Relaxed structures from a DFT study of these cases:
- bis(ethylcyclopentadienyl)ruthenium adsorbed on a full inhibitor layer of pinacolborane (bound by HBpin → BC6H12O2* + ½ H2; 2.5 per nm²) on bare Ru(0001)
- the reaction Ru(EtCp)2 → C14H17Ru* + H* (by C-H scission; Ru(EtCp)2 = bis(ethylcyclopentadienyl)ruthenium) at a full inhibitor layer of pinacolborane (bound by HBpin → BC6H12O2* + ½ H2; 2.5 per nm²) on bare Ru(0001)
- the reaction [C6H12BO2]* + Ru(EtCp)2 → EtCp* + [C6H12BO2]Ru(EtCp)* (Ru(EtCp)2 = bis(ethylcyclopentadienyl)ruthenium) at a full inhibitor layer of pinacolborane (bound by HBpin → BC6H12O2* + ½ H2; 2.5 per nm²) on bare Ru(0001)
- bis(ethylcyclopentadienyl)ruthenium adsorbed on a full inhibitor layer of pinacolborane (bound by HBpin → BC6H12O2* + ½ H2; 2.5 per nm²), less one molecule per cell, on bare Ru(0001)
- the reaction Ru(EtCp)2 → C14H17Ru* + H* (by C-H scission; Ru(EtCp)2 = bis(ethylcyclopentadienyl)ruthenium) at a full inhibitor layer of pinacolborane (bound by HBpin → BC6H12O2* + ½ H2; 2.5 per nm²), less one molecule per cell, on bare Ru(0001)

They can include metastable forms and reference structures, such as a clean host or a free molecule. Learned potentials proposed many of the starting structures, and made any amorphous part.

A slab (B4C38H66O8Ru101), relaxed in r2SCAN+rVV10 with the first 50 atoms held:
217
Lattice="13.485 0 0 -6.7425 11.6784 0 0 0 32.5" pbc="T T F"
Ru 0 1.557 6
Ru 2.697 1.557 6
Ru 5.394 1.557 6
Ru 8.091 1.557 6
Ru 10.788 1.557 6
Ru -1.349 3.893 6
Ru 1.348 3.893 6
Ru 4.045 3.893 6
Ru 6.742 3.893 6
Ru 9.439 3.893 6
Ru -2.697 6.229 6
Ru 0 6.229 6
Ru 2.697 6.229 6
Ru 5.394 6.229 6
Ru 8.091 6.229 6
Ru -4.046 8.564 6
Ru -1.349 8.564 6
Ru 1.348 8.564 6
Ru 4.045 8.564 6
Ru 6.742 8.564 6
Ru -5.394 10.9 6
Ru -2.697 10.9 6
Ru 0 10.9 6
Ru 2.697 10.9 6
Ru 5.394 10.9 6
Ru 1.348 0.779 8.126
Ru 4.045 0.779 8.126
Ru 6.742 0.779 8.126
Ru 9.439 0.779 8.126
Ru 12.136 0.779 8.126
Ru 0 3.114 8.126
Ru 2.697 3.114 8.126
Ru 5.394 3.114 8.126
Ru 8.091 3.114 8.126
Ru 10.788 3.114 8.126
Ru -1.349 5.45 8.126
Ru 1.348 5.45 8.126
Ru 4.045 5.45 8.126
Ru 6.742 5.45 8.126
Ru 9.439 5.45 8.126
Ru -2.697 7.786 8.126
Ru 0 7.786 8.126
Ru 2.697 7.786 8.126
Ru 5.394 7.786 8.126
Ru 8.091 7.786 8.126
Ru -4.046 10.121 8.126
Ru -1.349 10.121 8.126
Ru 1.348 10.121 8.126
Ru 4.045 10.121 8.126
Ru 6.742 10.121 8.126
Ru 2.704 1.565 10.224
Ru 4.04 3.892 10.242
Ru 9.44 3.891 10.238
Ru -2.675 6.246 10.231
Ru 0.001 6.222 10.234
Ru 8.094 6.221 10.25
Ru -1.345 8.568 10.24
Ru 1.344 8.567 10.24
Ru 6.738 8.559 10.245
Ru -2.704 10.917 10.245
Ru 0.002 1.553 10.27
Ru 5.391 1.56 10.253
Ru 8.087 1.555 10.261
Ru 10.783 1.553 10.263
Ru -1.357 3.905 10.261
Ru 1.348 3.884 10.266
Ru 6.739 3.896 10.254
Ru 2.686 6.229 10.258
Ru 5.388 6.229 10.259
Ru -4.048 8.554 10.257
Ru 4.045 8.563 10.266
Ru -5.401 10.909 10.254
Ru 0.002 10.899 10.256
Ru 2.69 10.899 10.257
Ru 5.395 10.904 10.258
Ru 4.024 0.796 12.297
Ru 6.742 0.799 12.297
Ru 9.404 0.788 12.301
Ru 12.109 0.785 12.342
Ru -0.003 3.111 12.297
Ru 2.705 3.1 12.299
Ru 5.377 3.096 12.302
Ru 8.103 3.078 12.295
Ru 10.763 3.122 12.294
Ru -1.396 5.442 12.333
Ru 1.389 5.426 12.34
Ru 4.039 5.443 12.289
Ru 9.441 5.438 12.348
Ru 6.72 5.451 12.327
Ru -2.735 7.784 12.286
Ru 2.73 7.789 12.294
Ru 5.375 7.788 12.291
Ru 8.103 7.803 12.299
Ru -4.068 10.122 12.284
Ru -1.382 10.148 12.311
Ru 1.372 10.132 12.316
Ru 4.029 10.105 12.31
Ru 6.771 10.072 12.305
Ru 1.33 0.772 12.373
Ru 0.01 7.829 12.445
B 0.056 6.553 14.098
B 0.383 0.194 14.187
B -0.204 8.919 14.232
B 8.642 5.207 14.27
O -1.476 9.54 14.427
H -0.448 3.501 14.493
O 7.265 5.529 14.458
O 1.296 6.011 14.539
O 12.588 0.678 14.602
H 5.182 9.691 14.634
H 3.737 10.748 14.633
H 5.468 3.607 14.845
H 7.231 0.12 14.92
H 5.001 0.469 15.017
H 1.646 3.383 15.041
O -0.959 6.119 14.956
H 7.073 2.929 15.169
C 4.576 10.372 15.243
O -5.856 11.061 15.198
H -1.971 3.751 15.363
O 0.569 9.163 15.36
H -3.288 11.357 15.37
C -0.883 3.772 15.466
O 9.158 4.815 15.491
C 6.3 3.594 15.564
H 4.85 5.826 15.593
H 2.984 4.288 15.746
C 6.816 5.008 15.749
C -2.253 11.467 15.703
C 5.387 11.553 15.748
C 1.12 5.344 15.829
C -1.579 10.116 15.769
C 1.921 4.061 15.851
C -0.434 5.146 15.907
H 10.407 1.107 16.029
H -3.423 9.084 16.032
C 0.603 11.483 15.962
H 4.139 9.796 16.062
H -0.567 3.014 16.179
C 5.722 5.926 16.245
H 6.037 6.967 16.222
C -0.077 10.146 16.218
H 1.672 11.373 16.153
H 8.357 7.211 16.302
H 6.537 8.986 16.269
C 6.76 11.125 16.36
H 5.922 3.191 16.506
C 8.166 5.068 16.53
H -2.019 8.123 16.503
C -2.451 9.125 16.528
H 6.949 0.587 16.614
C 11.25 0.744 16.624
H 2.719 6.513 16.636
H 4.487 0.24 16.698
H 0.644 1.466 16.848
H 1.77 3.555 16.809
H 1.146 7.287 16.778
C 1.664 6.332 16.852
H 11.773 1.606 17.029
C 6.756 9.755 17.007
C 8.448 6.457 17.086
H 8.29 3.005 17.164
H -2.121 5.294 17.2
C 0.611 0.477 17.309
C -1.043 5.447 17.266
H 5.435 5.657 17.263
H 3.409 2.087 17.369
H 7.742 9.549 17.43
H 1.634 0.184 17.55
H 10.855 0.154 17.455
H 9.47 6.49 17.468
C 8.31 4.004 17.599
H -0.849 6.471 17.581
H -2.599 9.435 17.566
C 0.142 9.734 17.663
H 6.017 9.701 17.811
H 1.572 5.94 17.868
H 7.764 6.708 17.901
H -0.266 8.747 17.873
H 1.213 9.72 17.875
H -0.639 4.768 18.022
H 9.261 4.133 18.121
H 3.557 4.679 18.062
H 0.04 0.535 18.238
C 3.961 2.487 18.205
H 7.501 4.08 18.331
H -0.327 10.455 18.337
C 4.047 3.865 18.571
H 4.895 0.671 19.128
C 4.754 1.741 19.13
H 4.244 6.687 19.143
H 0.322 2.646 19.423
C 4.897 3.985 19.717
H 6.308 5.552 19.961
C 5.328 2.663 20.059
Ru 3.146 2.755 20.202
C 4.349 6.409 20.194
C 0.969 2.609 20.286
C 5.332 5.259 20.372
H 1.407 0.423 20.501
H 3.359 6.128 20.561
H 4.683 7.295 20.737
C 1.541 1.433 20.858
H 5.991 2.41 20.873
H 1.121 4.757 20.899
C 1.397 3.726 21.066
H 5.5 5.07 21.436
C 2.317 1.827 21.99
C 2.234 3.252 22.126
H 2.869 1.161 22.635
H 3.035 5.087 22.813
H 4.845 3.324 23.048
C 2.83 4.09 23.214
C 4.097 3.504 23.822
H 2.079 4.229 24.003
H 3.896 2.552 24.317
H 4.522 4.179 24.566

A slab (B4C38H66O8Ru101), relaxed in r2SCAN+rVV10 with the first 50 atoms held:
217
Lattice="13.485 0 0 -6.7425 11.6784 0 0 0 32.5" pbc="T T F"
Ru 0 1.557 6
Ru 2.697 1.557 6
Ru 5.394 1.557 6
Ru 8.091 1.557 6
Ru 10.788 1.557 6
Ru -1.349 3.893 6
Ru 1.348 3.893 6
Ru 4.045 3.893 6
Ru 6.742 3.893 6
Ru 9.439 3.893 6
Ru -2.697 6.229 6
Ru 0 6.229 6
Ru 2.697 6.229 6
Ru 5.394 6.229 6
Ru 8.091 6.229 6
Ru -4.046 8.564 6
Ru -1.349 8.564 6
Ru 1.348 8.564 6
Ru 4.045 8.564 6
Ru 6.742 8.564 6
Ru -5.394 10.9 6
Ru -2.697 10.9 6
Ru 0 10.9 6
Ru 2.697 10.9 6
Ru 5.394 10.9 6
Ru 1.348 0.779 8.126
Ru 4.045 0.779 8.126
Ru 6.742 0.779 8.126
Ru 9.439 0.779 8.126
Ru 12.136 0.779 8.126
Ru 0 3.114 8.126
Ru 2.697 3.114 8.126
Ru 5.394 3.114 8.126
Ru 8.091 3.114 8.126
Ru 10.788 3.114 8.126
Ru -1.349 5.45 8.126
Ru 1.348 5.45 8.126
Ru 4.045 5.45 8.126
Ru 6.742 5.45 8.126
Ru 9.439 5.45 8.126
Ru -2.697 7.786 8.126
Ru 0 7.786 8.126
Ru 2.697 7.786 8.126
Ru 5.394 7.786 8.126
Ru 8.091 7.786 8.126
Ru -4.046 10.121 8.126
Ru -1.349 10.121 8.126
Ru 1.348 10.121 8.126
Ru 4.045 10.121 8.126
Ru 6.742 10.121 8.126
Ru 2.704 1.565 10.223
Ru 4.04 3.892 10.242
Ru 9.439 3.892 10.237
Ru -2.675 6.246 10.227
Ru 0 6.223 10.234
Ru 8.093 6.222 10.249
Ru -1.346 8.569 10.24
Ru 1.344 8.568 10.241
Ru 6.738 8.559 10.246
Ru -2.704 10.917 10.245
Ru 0.001 1.554 10.269
Ru 5.391 1.56 10.252
Ru 8.087 1.555 10.261
Ru 10.782 1.553 10.262
Ru -1.355 3.905 10.259
Ru 1.348 3.884 10.265
Ru 6.739 3.897 10.254
Ru 2.686 6.23 10.258
Ru 5.387 6.229 10.261
Ru -4.049 8.554 10.257
Ru 4.045 8.564 10.268
Ru -5.401 10.909 10.255
Ru 0.001 10.898 10.256
Ru 2.69 10.899 10.256
Ru 5.396 10.903 10.26
Ru 4.022 0.797 12.297
Ru 6.741 0.799 12.297
Ru 9.403 0.79 12.299
Ru 12.108 0.791 12.339
Ru -0.002 3.114 12.296
Ru 2.702 3.1 12.3
Ru 5.376 3.096 12.302
Ru 8.103 3.079 12.294
Ru 10.767 3.124 12.294
Ru -1.396 5.439 12.326
Ru 1.381 5.428 12.339
Ru 4.039 5.443 12.29
Ru 6.719 5.449 12.329
Ru 9.444 5.437 12.347
Ru -2.734 7.781 12.287
Ru 2.729 7.787 12.294
Ru 5.374 7.787 12.293
Ru 8.103 7.801 12.299
Ru -4.068 10.123 12.284
Ru -1.383 10.148 12.313
Ru 1.37 10.132 12.317
Ru 4.031 10.104 12.314
Ru 6.772 10.071 12.309
Ru 1.33 0.773 12.373
Ru 0.006 7.826 12.447
B 0.044 6.587 14.132
B 0.344 0.181 14.166
B -0.192 8.946 14.222
B 8.655 5.206 14.272
O -1.473 9.543 14.434
O 7.274 5.509 14.461
O 1.288 6.013 14.523
O 12.573 0.714 14.597
H -0.574 3.598 14.577
H 5.065 9.752 14.596
H 3.658 10.864 14.625
H 7.193 0.178 14.884
H 5.501 3.572 14.878
H 4.965 0.478 15.018
H 1.565 3.389 15.051
O -0.932 6.22 15.057
H 7.114 2.915 15.201
C 4.488 10.448 15.219
O -5.929 11.001 15.156
O 0.601 9.222 15.329
H -3.301 11.331 15.389
O 9.18 4.829 15.493
C 6.336 3.576 15.592
H -2.013 3.895 15.557
C -0.922 3.878 15.581
H 4.855 5.775 15.628
H 2.972 4.246 15.675
C -2.265 11.465 15.711
C 5.347 11.59 15.735
C 1.907 4.065 15.838
C 6.839 4.997 15.76
C 1.155 5.376 15.833
C -1.562 10.128 15.773
C 0.591 11.545 15.926
H 10.43 1.224 16.037
C -0.399 5.238 15.989
H 4.039 9.873 16.033
H -3.38 9.064 16.082
H 1.665 11.463 16.098
H 6.038 6.952 16.199
C -0.053 10.193 16.196
H -0.579 3.11 16.273
C 5.74 5.907 16.256
H 8.343 7.226 16.283
H 6.367 8.979 16.257
C 6.706 11.103 16.33
H 5.967 3.18 16.541
C 8.191 5.082 16.533
H 2.827 6.513 16.533
H -1.95 8.134 16.531
H 6.927 0.64 16.582
C 11.249 0.803 16.627
C -2.399 9.127 16.558
H 4.478 0.24 16.706
H 1.286 7.335 16.74
H 0.678 1.419 16.792
H 1.782 3.576 16.809
C 1.779 6.367 16.806
C 6.649 9.738 16.984
H 11.813 1.626 17.055
C 8.459 6.481 17.072
H 8.344 3.029 17.192
C 0.612 0.436 17.263
H 5.484 5.66 17.288
H 10.818 0.215 17.442
H 3.391 2.047 17.393
H -2.009 5.469 17.368
C -0.923 5.572 17.375
H 9.486 6.534 17.436
H 7.634 9.483 17.378
H 1.626 0.104 17.494
C 8.355 4.034 17.615
H -2.533 9.444 17.595
C 0.201 9.793 17.638
H -0.667 6.586 17.676
H 1.73 5.996 17.833
H 5.932 9.727 17.809
H 1.275 9.811 17.833
H 3.621 4.663 17.94
H 7.784 6.728 17.895
H -0.174 8.794 17.856
H 9.307 4.18 18.128
H -0.515 4.877 18.113
H 0.057 0.524 18.199
C 3.879 2.469 18.258
H -0.279 10.501 18.317
H 7.55 4.11 18.352
C 4.007 3.862 18.547
H 0.156 2.768 19.022
H 4.306 6.717 18.973
C 4.507 1.745 19.317
H 4.57 0.669 19.402
C 4.719 4.014 19.78
C 0.684 2.825 19.962
C 4.254 6.491 20.04
Ru 2.854 2.919 20.124
H 6.175 5.525 20.105
C 5.02 2.695 20.254
H 0.844 5.03 20.327
H 3.21 6.278 20.279
C 5.142 5.307 20.407
H 1.037 0.672 20.48
H 4.558 7.388 20.582
C 1.146 1.716 20.735
C 1.052 4.021 20.652
H 5.548 2.462 21.167
H 5.169 5.183 21.494
C 1.795 2.231 21.899
C 1.741 3.663 21.857
H 2.552 5.539 22.417
H 2.258 1.639 22.673
C 2.231 4.614 22.904
H 4.191 3.728 23.139
H 1.388 4.891 23.549
C 3.359 4.06 23.764
H 3.026 3.205 24.355
H 3.728 4.816 24.458

A slab (B4C24H48O8Ru100), relaxed in r2SCAN+rVV10 with the first 50 atoms held:
184
Lattice="13.485 0 0 -6.7425 11.6784 0 0 0 25" pbc="T T F"
Ru 0 1.557 6
Ru 2.697 1.557 6
Ru 5.394 1.557 6
Ru 8.091 1.557 6
Ru 10.788 1.557 6
Ru -1.349 3.893 6
Ru 1.348 3.893 6
Ru 4.045 3.893 6
Ru 6.742 3.893 6
Ru 9.439 3.893 6
Ru -2.697 6.229 6
Ru 0 6.229 6
Ru 2.697 6.229 6
Ru 5.394 6.229 6
Ru 8.091 6.229 6
Ru -4.046 8.564 6
Ru -1.349 8.564 6
Ru 1.348 8.564 6
Ru 4.045 8.564 6
Ru 6.742 8.564 6
Ru -5.394 10.9 6
Ru -2.697 10.9 6
Ru 0 10.9 6
Ru 2.697 10.9 6
Ru 5.394 10.9 6
Ru 1.348 0.779 8.126
Ru 4.045 0.779 8.126
Ru 6.742 0.779 8.126
Ru 9.439 0.779 8.126
Ru 12.136 0.779 8.126
Ru 0 3.114 8.126
Ru 2.697 3.114 8.126
Ru 5.394 3.114 8.126
Ru 8.091 3.114 8.126
Ru 10.788 3.114 8.126
Ru -1.349 5.45 8.126
Ru 1.348 5.45 8.126
Ru 4.045 5.45 8.126
Ru 6.742 5.45 8.126
Ru 9.439 5.45 8.126
Ru -2.697 7.786 8.126
Ru 0 7.786 8.126
Ru 2.697 7.786 8.126
Ru 5.394 7.786 8.126
Ru 8.091 7.786 8.126
Ru -4.046 10.121 8.126
Ru -1.349 10.121 8.126
Ru 1.348 10.121 8.126
Ru 4.045 10.121 8.126
Ru 6.742 10.121 8.126
Ru 2.704 1.565 10.223
Ru 4.04 3.892 10.242
Ru 9.439 3.892 10.238
Ru -2.674 6.246 10.227
Ru 0 6.223 10.233
Ru 8.092 6.221 10.25
Ru -1.346 8.568 10.24
Ru 1.343 8.567 10.242
Ru 6.739 8.559 10.247
Ru -2.704 10.916 10.244
Ru 0.002 1.553 10.269
Ru 5.39 1.56 10.252
Ru 8.087 1.555 10.26
Ru 10.781 1.553 10.261
Ru -1.356 3.906 10.259
Ru 1.348 3.883 10.265
Ru 6.74 3.897 10.255
Ru 2.687 6.229 10.256
Ru 5.388 6.229 10.261
Ru -4.048 8.553 10.257
Ru 4.045 8.565 10.269
Ru -5.401 10.909 10.254
Ru 0.002 10.898 10.255
Ru 2.69 10.899 10.256
Ru 5.395 10.903 10.261
Ru 4.023 0.796 12.296
Ru 6.741 0.8 12.296
Ru 9.403 0.79 12.299
Ru 12.107 0.79 12.339
Ru -0.003 3.114 12.296
Ru 2.704 3.099 12.298
Ru 5.377 3.096 12.301
Ru 8.103 3.08 12.295
Ru 10.767 3.126 12.294
Ru -1.395 5.44 12.325
Ru 1.383 5.427 12.338
Ru 4.04 5.442 12.289
Ru 6.718 5.449 12.332
Ru 9.443 5.44 12.348
Ru -2.733 7.779 12.287
Ru 2.729 7.787 12.294
Ru 5.375 7.79 12.294
Ru 8.103 7.801 12.299
Ru -4.068 10.121 12.284
Ru -1.383 10.148 12.312
Ru 1.372 10.131 12.317
Ru 4.03 10.104 12.312
Ru 6.771 10.072 12.31
Ru 1.33 0.773 12.37
Ru 0.007 7.826 12.453
B 0.076 6.591 14.142
B 0.343 0.187 14.164
B -0.193 8.957 14.222
B 8.644 5.218 14.269
O -1.472 9.556 14.436
O 7.265 5.519 14.476
O 1.33 6.022 14.516
O 12.572 0.726 14.587
H -0.456 3.617 14.561
H 5.069 9.76 14.628
H 3.662 10.869 14.633
H 7.192 0.193 14.875
H 5.533 3.548 14.876
H 4.972 0.495 15.017
H 1.687 3.41 15.092
O -0.88 6.224 15.085
H 7.157 2.915 15.189
C 4.49 10.466 15.238
O -5.932 11.019 15.163
O 0.604 9.239 15.324
H -3.294 11.34 15.359
H -1.918 3.88 15.52
O 9.183 4.835 15.482
C 6.369 3.558 15.589
C -0.827 3.875 15.563
H 4.89 5.796 15.573
H 3.069 4.328 15.686
C -2.267 11.482 15.703
C 5.346 11.616 15.736
C 6.846 4.986 15.775
C 1.222 5.402 15.84
C -1.558 10.146 15.775
C 2.014 4.112 15.862
C 0.598 11.56 15.915
H 10.424 1.246 16.013
C -0.328 5.235 16
H -3.371 9.075 16.089
H 4.039 9.906 16.061
H 1.674 11.475 16.077
H -0.488 3.1 16.247
C -0.047 10.211 16.192
C 5.722 5.862 16.28
H 6.021 6.906 16.343
H 8.328 7.23 16.281
H 6.369 9.014 16.293
C 6.705 11.139 16.338
H 6.009 3.14 16.533
C 8.207 5.085 16.533
H 2.863 6.601 16.495
H -1.935 8.153 16.538
H 6.944 0.657 16.574
C 11.245 0.843 16.612
C -2.39 9.145 16.563
H 4.443 0.263 16.696
H 1.298 7.372 16.728
H 0.681 1.459 16.754
H 1.921 3.633 16.841
C 1.829 6.423 16.791
H 11.806 1.679 17.019
C 6.652 9.783 17.01
C 8.471 6.486 17.067
C 0.617 0.49 17.249
H 8.369 3.033 17.197
H 5.375 5.526 17.26
H 10.819 0.27 17.439
H -1.94 5.42 17.383
C -0.855 5.537 17.391
H 9.507 6.548 17.404
H 7.639 9.535 17.404
H 1.632 0.158 17.473
C 8.402 4.04 17.613
H -2.524 9.463 17.6
C 0.211 9.811 17.633
H -0.614 6.552 17.706
H 1.816 6.06 17.821
H -0.16 8.81 17.849
H 1.285 9.831 17.826
H 5.938 9.781 17.838
H 7.815 6.726 17.906
H 9.376 4.182 18.085
H -0.437 4.837 18.119
H 0.071 0.601 18.188
H -0.273 10.514 18.314
H 7.633 4.131 18.384

A slab (B4C38H66O8Ru101), relaxed in r2SCAN+rVV10 with the first 50 atoms held:
217
Lattice="13.485 0 0 -6.7425 11.6784 0 0 0 32.5" pbc="T T F"
Ru 0 1.557 6
Ru 2.697 1.557 6
Ru 5.394 1.557 6
Ru 8.091 1.557 6
Ru 10.788 1.557 6
Ru -1.349 3.893 6
Ru 1.348 3.893 6
Ru 4.045 3.893 6
Ru 6.742 3.893 6
Ru 9.439 3.893 6
Ru -2.697 6.229 6
Ru 0 6.229 6
Ru 2.697 6.229 6
Ru 5.394 6.229 6
Ru 8.091 6.229 6
Ru -4.046 8.564 6
Ru -1.349 8.564 6
Ru 1.348 8.564 6
Ru 4.045 8.564 6
Ru 6.742 8.564 6
Ru -5.394 10.9 6
Ru -2.697 10.9 6
Ru 0 10.9 6
Ru 2.697 10.9 6
Ru 5.394 10.9 6
Ru 1.348 0.779 8.126
Ru 4.045 0.779 8.126
Ru 6.742 0.779 8.126
Ru 9.439 0.779 8.126
Ru 12.136 0.779 8.126
Ru 0 3.114 8.126
Ru 2.697 3.114 8.126
Ru 5.394 3.114 8.126
Ru 8.091 3.114 8.126
Ru 10.788 3.114 8.126
Ru -1.349 5.45 8.126
Ru 1.348 5.45 8.126
Ru 4.045 5.45 8.126
Ru 6.742 5.45 8.126
Ru 9.439 5.45 8.126
Ru -2.697 7.786 8.126
Ru 0 7.786 8.126
Ru 2.697 7.786 8.126
Ru 5.394 7.786 8.126
Ru 8.091 7.786 8.126
Ru -4.046 10.121 8.126
Ru -1.349 10.121 8.126
Ru 1.348 10.121 8.126
Ru 4.045 10.121 8.126
Ru 6.742 10.121 8.126
Ru 2.708 1.565 10.222
Ru 5.39 1.558 10.241
Ru 6.736 3.892 10.242
Ru 9.441 3.892 10.244
Ru -2.676 6.244 10.232
Ru 0.003 6.223 10.234
Ru 8.087 6.225 10.246
Ru -1.337 8.566 10.239
Ru 1.346 8.563 10.247
Ru -5.396 10.903 10.232
Ru -2.703 10.911 10.243
Ru 5.386 10.899 10.244
Ru 0.006 1.554 10.25
Ru 8.089 1.551 10.26
Ru 10.778 1.557 10.256
Ru -1.365 3.904 10.258
Ru 1.347 3.888 10.263
Ru 4.041 3.898 10.251
Ru 2.689 6.232 10.258
Ru 5.394 6.247 10.285
Ru -4.047 8.556 10.252
Ru 4.059 8.56 10.268
Ru 6.734 8.56 10.261
Ru -0.001 10.899 10.256
Ru 2.688 10.898 10.258
Ru 4.026 0.795 12.292
Ru 6.738 0.78 12.287
Ru 9.42 0.76 12.298
Ru 12.107 0.764 12.313
Ru -0.009 3.107 12.276
Ru 2.716 3.107 12.298
Ru 5.36 3.088 12.283
Ru 8.093 3.079 12.283
Ru 10.748 3.119 12.291
Ru 1.398 5.427 12.345
Ru 4.039 5.425 12.294
Ru 6.725 5.398 12.317
Ru 9.428 5.444 12.342
Ru -1.398 5.452 12.335
Ru -2.74 7.785 12.277
Ru 2.704 7.801 12.3
Ru 8.152 7.777 12.324
Ru -4.068 10.139 12.277
Ru -1.38 10.147 12.306
Ru 1.369 10.137 12.314
Ru 4.017 10.119 12.3
Ru 6.758 10.145 12.303
Ru 1.337 0.786 12.354
Ru 5.339 7.744 12.48
Ru 0.021 7.835 12.463
H 6.845 8.61 13.266
B 0.041 6.484 14.043
B 0.495 0.845 14.271
H -0.324 3.414 14.257
B 8.757 4.885 14.258
B -0.303 8.751 14.32
O -1.51 9.505 14.392
O 12.573 0.844 14.471
O 7.354 4.804 14.475
O 1.235 5.964 14.597
O -1.065 5.934 14.725
C 5.301 7.39 14.658
H 6.281 2.359 14.791
H 5.847 6.458 14.774
H 5.626 9.984 14.776
H 1.686 3.327 14.906
H -1.982 3.471 14.945
H 3.991 10.648 14.888
H 8.035 2.26 15.016
H 5.971 8.165 15.028
H 3.26 8.038 15.106
C -0.92 3.585 15.17
H 4.98 0.328 15.261
H -3.377 11.293 15.303
H 0.458 11.435 15.275
C 4.945 10.533 15.425
O 1.1 0.738 15.501
C 7.103 2.607 15.473
H 5.031 4.396 15.482
O 9.384 4.577 15.457
H 3.58 6.374 15.453
C 4.032 7.367 15.513
O 0.285 8.785 15.578
H -3.667 8.883 15.616
H 10.328 1.157 15.711
C 7.11 4.095 15.742
C -0.606 4.945 15.7
C 12.236 0.215 15.751
C 1.811 3.943 15.798
H 2.856 4.255 15.842
C 0.938 5.18 15.801
C -1.797 9.904 15.768
C -2.397 11.29 15.786
H -0.595 2.821 15.864
H 7.482 9.865 15.893
H -2.356 7.854 16.189
C 5.761 4.49 16.293
H 7.936 6.636 16.308
C -2.785 8.855 16.261
H 4.758 9.961 16.328
C 0.453 11.046 16.298
C 11.125 0.993 16.442
H 6.941 2.067 16.404
C -0.38 9.782 16.407
C 0.171 0.197 16.476
C 8.378 4.535 16.517
H 1.483 10.809 16.572
H 1.606 3.321 16.671
H 5.713 5.498 16.695
H -2.43 5.055 16.764
C -6.042 10.488 16.788
H -2.532 11.63 16.818
H 11.416 1.955 16.851
H 0.824 7.015 16.909
H 6.821 0.136 16.975
C -1.375 5.184 16.986
C 1.292 6.038 16.988
C 4.237 7.811 16.961
H 5.466 3.788 17.076
C 8.275 5.943 17.081
H 2.366 6.157 17.067
H 9.073 2.588 17.162
H -5.024 10.596 17.165
H 10.72 0.382 17.254
H 6.44 7.691 17.289
H -3.099 9.044 17.29
H -1.209 6.186 17.378
H 9.261 6.267 17.418
H 2.195 8.483 17.508
H 6.839 9.996 17.543
H -0.06 2.072 17.587
C 8.809 3.553 17.589
C 5.476 8.002 17.65
C 0.236 1.036 17.744
H -1.078 4.46 17.751
C 3.236 8.432 17.776
H 0.96 5.553 17.903
H 7.587 5.982 17.929
H -0.832 8.312 17.946
C -0.435 9.322 17.852
H 1.263 1.032 18.116
H 9.671 3.939 18.135
H 7.997 3.405 18.307
H 0.556 9.354 18.306
H -1.077 9.996 18.425
H 13.073 0.61 18.514
H 3.325 4.145 18.572
C 5.25 8.784 18.83
C 3.849 9.05 18.907
H 5.95 4.558 19.094
Ru 4.235 6.918 19.061
C 3.731 4.79 19.339
H 6.002 9.109 19.534
C 5.117 5.004 19.614
H 0.957 7.373 19.553
H 1.027 4.863 19.726
H 3.344 9.611 19.679
C 2.96 5.558 20.268
C 1.479 5.502 20.487
C 0.798 6.865 20.504
C 5.214 5.912 20.709
H -0.276 6.77 20.679
C 3.887 6.265 21.101
H 6.128 6.278 21.152
H 1.212 7.501 21.29
H 1.3 4.994 21.443
H 3.624 6.932 21.908
